WC predicts that K2Na2PdPtAs4 (space group C2/m) has a hole effective mass (harmonic mean over directions) of 0.623 m0.

PBEsol+D3 gives the point defect Si_In in LiCd2InTe4 (space group I-42m) (1 in 4) (remark: doubtful) a net spin magnetisation per cell of 0.478 μB and a largest local magnetic moment (spin contribution) of 0.106 μB.

hybrid DFT (HSE06) gives the point defect V_O^0 (site 2 of 3) in gallium(III) oxide (space group R3m) (35-atom cell, Ga-rich) (remark: doubtful: it includes the strain energy of another functional's geometry) an E_form of 0.7 eV.

DFT (r2SCAN) predicts that the point defect Cl_Se (next to 2 Cd and 4 Mg) in Mg2Cd4S3Se3 (space group P2/m) (1 in 6) has a lattice parameter a of 6.778 Å, a b lattice parameter of 3.900 Å, a length of lattice vector c of 9.535 Å, an average bond length at the dopant site (6 nearest neighbors) of 2.838 Å and an atomic volume change ΔΩ/Ω0 of 0.541 %.